{"formula": "Ge at the coincidence interface of Cu(111) with two sheets of graphene", "case": "energetically most stable site, solute density 1 per 0.66 nm², commensurate at 12:13 surface cells, rotated through 16.1°, graphene lattice strained by -1.5% and -1.5%", "xc": "r2SCAN+rVV10", "remark": "an idealized interface, with no sites tried inside the graphene", "shortest Ge-Cu distance from the solute [Å]": 2.52, "shortest Ge-C distance from the solute [Å]": 3.25, "atoms-in-molecules (AIM) charge of the Ge solute atom [e]": -0.08, "atomic magnetic moment of the Ge solute, Hirshfeld partitioning [μ_B]": 0.00, "Voronoi volume of the Ge solute [Å³]": 14.8}